Computed values

W2Cu5Pt7Ni2 (space group I-42m) by DFT-r2SCAN → atomic volume 13.7 A^3/atom